Q: What does transition-state theory on r²SCAN+rVV10 (no better than guessing on published processes) give for the initial uptake of tricarbonyl(trimethylenemethane)ruthenium after the inhibitor bis(dimethylamino)dimethylsilane (100 Pa; a full layer wherever it stays) on bare C54-TiSi2(001) versus methylated amorphous SiO2 (a model of SiOCH), with 2.8 Si-CH3 and 1.4 OH per nm² (precursor supplied at 10 Pa) (remark: this method missed its lab check on sticking probabilities; first steps on ideal surfaces, not a film's selectivity; one patch of a glass that a learned potential made; the limits are for a further step that takes 1 s or no time; the slab has a lower form; the slab may have a lower form; this approach missed its lab check on selectivity; uptake on SiOCH may be too high; uptake on TiSi2(001) may be too high)?
A: The lower limit of log10 of the uptake rate on TiSi2(001) over that on SiOCH at 150 °C is -15.8 and the upper limit of log10 of the uptake rate on TiSi2(001) over that on SiOCH at 150 °C is -14.5.